LiMnNiO₄ (space group Imma) | a search for hops corrected in HSE06 (with a learned potential, which alone relaxed some or all structures) | activation energy for oxygen migration by the vacancy mechanism along the most favourable path, calculated with HSE06 1.76 eV
Li₂₄Nb₇O₃₂Sb (space group R3m) | HSE06 hybrid DFT | net magnetic moment μ 0.00 μB/atom
(10-11)-oriented AgBaZn surface (space group P-6m2), slab: large | RPBE (remark: relaxed again to a volume 8% larger than its try's) | E_ads of OH (RPBE) -1.28 eV
Au₃LaSi₂ (space group C2/m) | r2SCAN+rVV10 | formation energy -0.56 eV/atom
Bi₄NbTi₄ (space group I4/m) | r2SCAN meta-GGA | average volume per atom 23.4 Å3/atom
C₄HfTa₃ (space group P2/c) | r2SCAN meta-GGA | formation energy -0.81 eV/atom
Fe8Ni (space group I4/mmm) | r2SCAN meta-GGA | formation energy -0.04 eV/atom
HfGe2O6 (space group P42/mnm) | r2SCAN+rVV10 | crystallographic density Dx 7.50 g/cc | energy above the lowest-energy combination of other phases 110 meV atom⁻¹ | cohesive energy 6.01 eV/atom
AgInMg₂Se₄ (space group Pmn2₁) | r2SCAN meta-GGA | formation energy -1.00 eV/atom
Ga₇MoO₂₈Si₈ (space group P1) | r2SCAN meta-GGA | average volume per atom 11.0 Å3/atom
Hf₄N₂Si (space group Cmcm) | r2SCAN meta-GGA | Wulff shape elongation 1.16 | equilibrium crystal shape (ECS) flatness 1.02 | surface area fraction of the dominant form on the equilibrium crystal shape 50 % | mean specific surface energy of the Wulff polyhedron 1.85 J m⁻² | 5 nm particle formation energy -1.128 eV/atom | sphericity of the Wulff shape 0.90
CoN₃₂Si₁₅ (space group R-3) | r2SCAN meta-GGA | crystallographic density Dx 4.39 g/cc | energy above the lowest-energy combination of other phases 379 meV atom⁻¹ | cohesive energy 5.31 eV/atom
CaNi₅ (space group P6/mmm) | r2SCAN meta-GGA | formation energy -0.08 eV/atom
ordered Hg₀.₈Cd₀.₂Se (space group I-4m2) | r2SCAN meta-GGA | average volume per atom 29.4 Å3/atom
BFeSi (space group Cmcm) | r2SCAN meta-GGA | calculated bandgap energy 0.00 eV
La3BiS6 (space group R-3) | HSE06 hybrid DFT | calculated bandgap energy 3.08 eV